Calculated properties

crystal & case & functional & smallest-magnitude principal value of the ¹³C hyperfine tensor [MHz] & ¹³C hyperfine tensor eigenvalue with the second-largest absolute value [MHz] & ¹³C hyperfine tensor eigenvalue with the largest absolute value [MHz] & core-polarization correction to the ¹³C Fermi-contact hyperfine coupling [MHz] \\
\hline
4H-silicon carbide & N_i-Cl_C associate, 4H polytype, charge -1, spin 1/2, on the hexagonal site of C, about Cs symmetry, nucleus: C with 4 Si at 1.86 to 1.90 Å, 2.91 Å from the atom with the most spin, mean of 2 alike & HSE06 hybrid DFT & 18.2 & 18.5 & 23.2 & -0.47 \\